DFT results

At the PBE level, double perovskite cesium sodium yttrium fluoride shows a volume of 19.4 Å³/atom.
According to PBEsol, 2H delafossite AuAlO2 ((0001)-plane biaxial strain: +1%, cell clamped out of plane) has an electron effective mass of 0.53 m_e.
At the PET-MAD-S 1.6 (machine-learned potential) level, HfSi4C5 in R3m shows a volume of 11.4 Å³/atom.
According to PBEsol, ordered Sn0.5Si0.5O2 in P2 (+3% axial strain along [100] at fixed cross-section) has a hole mass (harmonic mean over directions) of 4.753 m_e, an energy relative to the unstrained cell of 3.415 meV/atom and a uniaxial stress, positive in tension of 2.584 GPa.
At the PBE level, NbMo in Pm-3m shows a density of states within about 0.2 eV of the Fermi level of 0.582 states/eV per atom, a mean Fermi velocity of 8.497 10⁵ m/s, a shear modulus (Hill average) of 81.12 GPa, a Young's modulus (Hill average) of 216.1 GPa, an energy relative to the P2/m structure of -59.35 meV/atom and a Poisson's ratio (Hill average) of 0.332.
At the PBEsol level, TaWMo in I4mm shows a volume of 16.1 Å³/atom.
According to optB88-vdW, GeHfN2 in R-3m has a bulk modulus of 160 GPa.
At the r²SCAN level, Sc3InAl2N6 in C2 shows a hole mass (harmonic mean over directions) of 0.518 m_e.
At the mBJ level, Sr2PbTi3O9 in P4/mmm (biaxial ε_∥ = -1%, (001) plane) shows a computed band gap of 2.69 eV.
At the TPSS level, HfGeSi4N8 in R3m shows a hole mass (harmonic mean over directions) of 0.635 m_e.
At the PET-OMAD-S (machine-learned potential) level, Sr2AlSbO6 in Fm-3m shows a volume of 11.7 Å³/atom.
According to PBE+D3(BJ), ordered In0.5Ga0.5Te in P-6m2 (remark: doubtful: the gap is so narrow that the bands may be inverted) has an electron effective mass of 0.05 m_e.
At the PBE level, InGaPSb in P3m1 (biaxial ε_∥ = -0.8%, (0001) plane) shows a strain normal to the (0001) plane of 0.396 %.
According to GFN1-xTB (tight binding), GeSi7 in Cm (at 0.5 GPa) has a lowest optical phonon at the zone centre (negative if imaginary) of 80.84 cm⁻¹.
According to PBEsol, Bi2TaNbO8 in Pm (+3% strain applied along the [100] axis) has a longest distance from Ta to its first shell of neighbours of 2.104 Å and a mean transverse strain of -0.270 %.
At the PBE level, SnBi in I-4m2 (biaxial ε_∥ = +3.6%, (100) plane) shows a lowest optical phonon at the zone centre (negative if imaginary) of 19.58 cm⁻¹.